Calculated properties

| Formula | Space group | Case | Method | Remark | Result |
|---|---|---|---|---|---|
| clean (010)-oriented NiSi surface (Pnma convention, b shorter than a and c) | - | N atom (bonded to 2 C and Ta; N-C 1.45 to 1.46 Å, N-Ta 2.05 Å) of intact adsorbed Ta(NMe2)5, areal coverage of 0.44 per square nanometer | r2SCAN on r2SCAN+rVV10 geometries | the thin slab distorts; the surface is metastable, as it has a lower form; at best metastable, as a reacted form is lower; a charge-transfer final state, so the main line may lie higher | Bader atomic charge q(N) in the core-hole final state, hole charge counted -1.18 e; ΔN_Bader of the adsorbate (core-hole state minus ground state, overestimates charge transfer) 0.71 |
| OH⁻ attack on a Ge(OH)3-OGe(OH)3 cluster representing GeO2 with Ge–O bond rupture in aqueous medium | - | associative pathway, 6 additional explicit waters, etchant concentration 1 mol/L | PBE0-D3(BJ)/SMD//B3LYP-D4 | this method missed its lab check | Gibbs free energy of association of the separated reactants into the reactant complex at 25 °C -27.1 kJ mol⁻¹; ΔG at 25 °C from the separated reactants to the first transition state (Ge–O bond formation with hydrogen transfer) -15.6 kJ mol⁻¹; Gibbs free energy change for forming the intermediate adduct from the separated reactants at 25 °C -26.0 kJ mol⁻¹; ΔG_TS2 relative to the free reactants (Ge-O breaking, T = 25 °C) -9.6 kJ mol⁻¹; ΔG of the product complex vs. separated reactants (25 °C) -29.6 kJ mol⁻¹ |
| bare Ag(111) | - | ordered monolayer of the alcohol C4H10O (R-OH → RO* + ½ H2, R = butyl) | optB88-vdW on rev-vdW-DF2 geometries | not checked against measurements; a small difference, which magnifies errors | grafting energy per additional molecule between grafting densities of 3.97 and 4.63 nm⁻² (negative = favourable) -0.4 eV; grafting energy per additional molecule between grafting densities of 4.63 and 5.56 nm⁻² (negative = favourable) 0.0 eV |
| the aqueous cleavage of the Si-O bond of Si(OH)2-O in the ring Si(OH)2O(SiH2O)4 (a cluster model of SiO2) by water (helped by NH3) | - | 3 further explicit waters, etchant at 1 mol/L, associative path | LC-ωPBE-D3(BJ)/SMD//B3LYP-D4 | this method missed its lab check | largest free energy barrier at 25 °C measured from the reactants or any preceding minimum 60.0 kJ mol⁻¹; per-bond log10 TST rate (rate in s⁻¹) for 1 M etchant at T = 25 °C 2.3 |
| TiN/o-Hf0.5Zr0.5O2/TiN stack in short circuit ((001)-oriented Pca2_1 film, N-terminated (111) electrodes) | - | 8 cation planes thick, ordered alloy, rock-salt TiN strained to fit the film, abrupt single-domain model, polarization counted from cubic fluorite, with 1 O added for each outermost cation at its top interface | TASK on r2SCAN+rVV10 geometries | not checked against measurements; an electrode reconstructed; sensitive to spin; such voltages were far off in lab checks, mostly with the wrong sign | built-in voltage (Φ_Bn,top − Φ_Bn,bottom)/q at D = 0 -0.21 V |
| BH3(ads) → BH2(ads) + H(ads) on Rh(111) with 1.3 nm⁻² of preadsorbed hexafluoroacetylacetonate | - | 1.57 nm² cell, hfac: hexafluoroacetylacetonate | rev-vdW-DF2 | this method missed its lab check on clean surfaces' barriers; the clean surface's cell may differ in width | transition-state energy relative to that on the clean surface, both referenced to the gas phase 0.00 eV |
| adsorbate-free Ir (111) facet | - | surface Ir atom (bonded to 9 Ir, and to C of the adsorbate; 0.1 Å above the adsorbate-free surface's top heavy atom) beside reacted MgCp2 (split into C5H5Mg (on Ir) and C5H5 (on Ir)), areal coverage of 0.98 per square nanometer | PBEsol ΔSCF on r2SCAN+rVV10 geometries | its lab check passed, but had no case like this; other products may be lower | Ir 4f7/2 binding energy (referenced to the Fermi level, calibrated to one measured line) 60.52 eV; E_B(Ir 4f7/2) − E_B(substrate Ir 4f7/2) -0.29 eV |
| bare (110)-oriented NiAl surface | - | ordered monolayer of the carboxylic acid C8H8O2 (R-COOH → RCOO* + ½ H2, R = benzyl), packing density 3.46 molecules/nm², 2 per supercell | rev-vdW-DF2 | this kind of calculation missed its lab check; such tilts were far too large | mean θ_tilt (tail axis to surface normal) 66 deg |
| InGaZnO4 | P2/m, no. 10 | Co_Ga, Ga and Zn ordered in rows, charge -1, spin 3/2, about Cs symmetry, nucleus: Co with 5 O at 2.00 to 2.26 Å, part of the defect and with the most spin | DD-PBE0 on HSE06 geometries | transition-metal guests' couplings missed their lab check; the orbital term is left out, and may be large | ⁵⁹Co isotropic hyperfine parameter a -158 MHz; ⁵⁹Co anisotropic HFCC T (A_∥ = a_iso + 2T) -12.3 MHz |
| HF2⁻ attack on a SiF3-N(CH3)SiH3 cluster representing SiCN with Si–N bond rupture in aqueous medium | - | with 3 extra explicit water molecules and 1 M etchant, via an associative route other than the lowest route identified | ωB97M-V/SMD//B3LYP-D4 | this method missed its lab check; ωB97M-V's Si-N barriers are far below those from measured etch rates | largest free energy barrier at 25 °C measured from the reactants or any preceding minimum 39.8 kJ mol⁻¹ |
| a-In–Ga–Zn–O with cation ratio In:Ga:Zn = 3:2:1 | - | O atom (neighbours Ga at 1.82 Å (which has 4 O), In at 2.11 Å (5 O), In at 2.12 Å (6 O); 2.75 Å from the defect) at an O vacancy (charge +2; the missing O was bonded to 1 In and 2 Ga; nearest metals In at 2.2 Å, Ga at 2.4 Å, Ga at 3.2 Å, In at 3.7 Å and Ga at 3.8 Å) | DFT-r2SCAN | not checked against measurements; a learned potential made the glass; without the cell's charged background, about 0.2 eV higher per unit of positive charge; with the core hole its sign may differ | O 1s XPS binding energy shift (initial-state approximation) referenced to the mean of all O sites in the defect-free film 0.00 eV; defect-induced initial-state shift in the O 1s binding energy of the same atom 0.44 eV |
| Si(110), with one H on each top Si atom | - | ordered monolayer of the alkyne C14H26 (Si-H* + R-C≡CH → Si-CH=CHR*, R = dodecyl), 3.19 molecules per nm², 2 per cell | rev-vdW-DF2 | this kind of calculation missed its lab check; such tilts were far too large | mean θ_tilt (tail axis to surface normal) 56.5 deg |
| MoS2 (2H polytype, P63/mmc) containing 7.7×10²⁰ Zr atoms per cm³ on 4.17% of its Mo lattice sites | - | layered bulk crystal, periodically repeated neutral dopants, lattice parameters fixed at the undoped r2SCAN+rVV10 values | r2SCAN+rVV10 | not checked against measurements | average relative lattice constant change expected on relaxing the supercell 0.132 %; eigenstrain along the c axis -1.032 %; lattice strain perpendicular to the c axis upon cell relaxation 0.714 %; fractional lattice constant change divided by dopant number density 1.72 Å^3; calculated change in E_g due only to the lattice strain from the dopants -0.068 eV |
| a-SiO2 surface at a coverage of 4.1 F nm⁻² | - | etch step (*O)2SiF2 + ClF3(g) → (*O)SiF3 + *OClF2 (ClF3 breaking the Si-O back bond), site: Si, initial bonds: F 1.56 Å, F 1.58 Å, O 1.60 Å, O 1.61 Å, bond broken: 1.61 Å, cell area: 1.45 nm² | r2SCAN+rVV10 | one patch of a glass that a learned potential made; one site of one small amorphous model; the surface is metastable, as it has a lower form; charges from the smooth valence density | sum of the Bader charges of the atoms from the gas phase at the TS -0.18 e; net Bader charge on the atoms originating from the gas, with the products adsorbed -0.45 e |
| TiN(111) with a complete NH monolayer at the would-be N positions | - | F atom (in F3Ti; bonded to Ti; one of 3 alike) of the adsorbed product of the step N-H* + TiF4 → N-TiF3* + HF, areal coverage of 1.08 per square nanometer | PBEsol ΔSCF on r2SCAN+rVV10 geometries | its lab check passed, but had no case like this; an idealized termination; the product may have lower forms | F 1s binding energy (referenced to the Fermi level, calibrated to one measured line) 685.29 eV |
| bare monoclinic HfO2(001) | - | C atom (in C6H15O3Si; bonded to 2 H, O and C; C-O 1.49 Å, C-C 1.50 Å) of reacted Si(OEt)4 (split into C6H15O3Si (on Hf and O) and C2H5O (on Hf)), coverage 0.95 per nm² | HSE06 ΔSCF on r2SCAN+rVV10 geometries | its lab check passed, but had no case like this; the surface is metastable, as it has a lower form; other products may be lower | C 1s core ionization energy (relative to the vacuum level of the surface with no adsorbate, calibrated using one experimental peak) 293.02 eV |
| HfZrO4 | Pc | La on Hf's site next to N on O's site, polar orthorhombic phase, Hf and Zr in alternate (001) planes, charge 0, on the O site with 2 Hf at 2.12 to 2.24 Å and 2 Zr at 2.15 to 2.26 Å | DFT-r2SCAN | such values missed their lab check, which had only other elements | Zr 3d initial-state CLS (binding-energy scale, perfect-crystal reference) of one atom at a distance of 2.7 Å from the defect centre -0.32 eV; Zr 3d initial-state CLS (binding-energy scale, perfect-crystal reference) of one atom at a distance of 2.9 Å from the defect centre 0.03 eV; Zr 3d initial-state CLS (binding-energy scale, perfect-crystal reference) of one atom at a distance of 5.1 Å from the defect centre 0.59 eV |
| WS2 (2H polytype, P63/mmc) containing 7.7×10²⁰ Mo atoms per cm³ on 4.17% of its W lattice sites | - | layered bulk, neutral dopants in a periodic supercell, undoped r2SCAN+rVV10 lattice parameters, without SOC | r2SCAN on r2SCAN+rVV10 geometries | not checked against measurements | free carriers per dopant in the host bands 0.00 |
| Mo3Si | Pm-3n, no. 223 | Nb_Mo | DFT-r2SCAN | not checked against measurements | solution energy of Nb relative to bulk Nb and bulk Mo -0.38 eV |
| Ti(CH3)Cl3* on Cl-precovered Al-terminated γ-TiAl(110) (8.8 Cl per nm²) | - | surface cell area 1.37 nm² | RPBE//rev-vdW-DF2 | the same calculation in rev-vdW-DF2 missed its lab check on clean surfaces; the surface itself rearranges; the layer rearranges into a lower form than its reference; an adsorbed state may be short-lived; the search may have missed a lower arrangement of the layer; may include a further rebuilding of the surface; the layer is metastable | adsorption energy, with more negative values meaning stronger binding 0.43 eV |
| wurtzite AlN | P63mc | Ga on Al's site next to O on N's site, charge -1, C1 but nearly Cs symmetry | RPBE at r2SCAN's lattice | - | ⟨d(O–Al)⟩ over 3 Al neighbors of the defect O 1.814 angstrom |
| 4H-SiC | - | Pd_Si, 4H polytype, charge +1, spin 1/2, on the hexagonal site of Si, about C3v symmetry, nucleus: Si with 4 C at 1.88 to 1.89 Å, 4.63 Å from the atom with the most spin, mean of 3 alike | DD-PBE0 on HSE06 geometries | the isotropic part lacks core polarization | isotropic HFCC of ²⁹Si -3.67 MHz; b(²⁹Si) (A∥ = a + 2b) -0.72 MHz |
| TiSi | Pnma | Sn migration by the vacancy mechanism, on Si's site, paired with a vacancy of Si, axes b < c < a | optB86b-vdW on r2SCAN geometries | not checked against measurements | E_b(solute–vacancy), with E_b > 0 for attraction 0.58 eV |
| ferroelectric Pca2_1 Hf0.5Zr0.5O2(001) film sandwiched between Mo(110) electrodes under short-circuit conditions | - | 8 cation planes thick, ordered alloy, bcc Mo strained to fit the film, abrupt single-domain model, polarization counted from cubic fluorite, with Ti in place of all the outermost cations at its top interface, polarized toward the top interface | PBEsol on r2SCAN+rVV10 geometries | the same calculation in HSE06 missed its lab check | electron SBH at the interface on the head side of the polarization vector 1.89 eV |
| corundum (Al2O3) | - | C_O, net magnetization 0 μB (q = +4), 1 μB (q = +3) | HISS + one-dimensional multiphonon theory with HSE06 coupling | it has rearranged away from the named sites; the same atoms are lower as another defect; an unsure charge correction; the repulsion is overstated; such values missed their lab check badly, and real capture can be far faster | direct multiphonon-emission cross section for valence-band hole capture at 300 K, q = +3 3.8e-22 cm² |
| interstitial H in a non-crystalline In-Ga-Mg mixed oxide (In:Ga:Mg = 1:1:1 by moles of metal) | - | model 4 (154 atoms/cell) | DFT-r2SCAN | a learned potential made the glass; not checked against measurements | E_mean over all O sites − E_min (lowest found), charge state +1 1.04 eV; standard deviation of the energy distribution over all O sites, +1 charge state 0.41 eV |
| reaction Ti(N(CH3)2)3(Cp)* + H* → Ti(N(CH3)2)2(Cp)* + HN(CH3)2* on Si-terminated C54-TiSi2(111) precovered with 13.2 H per nm² | - | surface cell area 1.82 nm² | harmonic transition-state theory on RPBE//rev-vdW-DF2 | the surface itself rearranges; the layer rearranges into a lower form than its reference; the layer has a lower arrangement that the search missed; the barrier may be too high, as the path starts above the reactants' lowest state; the layer rearranges into a higher form than its reference, and a lower one may exist; the search may have missed a lower arrangement of the layer; may include a further rebuilding of the surface; the barrier may be too low, as DFT didn't follow the whole path; a lower path may have been missed; DFT didn't follow the whole path; may be too fast, as any rise to the separated fragments isn't counted | log10 of the forward reaction rate per site in s⁻¹ at unit coverages and 200 °C -25.1; log10 of the forward reaction rate per site in s⁻¹ at unit coverages and 300 °C -18.8; log10 of the forward reaction rate per site in s⁻¹ at unit coverages and 400 °C -14.4 |
| bare Ti(0001) | - | ordered monolayer of the thiol C6H6S (R-SH → RS* + ½ H2, R = phenyl), 3.85 molecules per nm², 2 per cell | rev-vdW-DF2 | not checked against measurements; r2SCAN+rVV10's magnetism here may be an artefact; a ring has leant over, and binds through its carbons; a packing with broken molecules is lower, so the layer may not last; without spin, though the layer may be magnetic | SAM formation energy per molecule vs the unfunctionalized surface and gas-phase precursor (negative if exothermic) -4.16 eV; reaction energy per unit area relative to the uncoated surface and gas-phase molecules (negative = favorable) -16.0 eV/nm² |
| rutile TiO2 | P4_2/mnm, no. 136 | Ta_Ti, charge +1, atom: Ti with 6 O at 1.94 to 1.99 Å, 4.6 Å from the defect | PBEsol ΔSCF on r2SCAN geometries | such values missed their lab check, which had only other elements | ΔE_B(Ti 2p) relative to the perfect crystal -0.02 eV |
| O_i in the interfacial region of HfO2 on Si(001) | - | 0.5 Å into the amorphous HfO2 from interface 1, the upper (001) face of Si against HfO2, bonded to 1 Hf + 2 Si at charge 0, bonded to 1 Hf + 1 Si at charge -2, Fermi level at the VBM of Si, against O2 molecules | DFT-HSE06 | one site in one model; the defect moves or rebonds away from this site; not converged with the cell's size; not checked against measurements | formation energy (q = 0) -4.28 eV |
| PtAl2 | Fm-3m, no. 225 | interstitial P (P_i) diffusion, in its equilibrium configuration P kicks out a host Pt atom and occupies its site | RPBE on rescaled r2SCAN geometries | not checked against measurements; the lowest interstitial has a host atom off its site, which may take a high barrier to reach; in the undisturbed crystal it would dissolve less, bind to vacancies much more strongly and perhaps move faster; reaching this path from the most stable site may cost more | 3D migration energy barrier E_m without zero-point correction 1.88 eV; migration energy E_m for three-dimensional diffusion including r2SCAN ZPE 1.88 eV |
| Pt2Si | I4/mmm | free-standing 0.81 nm thick (112) film, 4 atomic layers | PBEsol on rescaled r2SCAN geometries | this method missed its lab check on elements' work functions | work function 5.31 eV |